DFT results

## SiH3(NMe2) adsorbed on Ru(0001), with a quarter layer of O in hcp hollows (2×2), coverage 0.99 per nm², intact
rev-vdW-DF2 results
remark: at best metastable, as a reacted form is lower in r2SCAN+rVV10
shortest bond from adsorbate N to surface Ru: 2.42 Å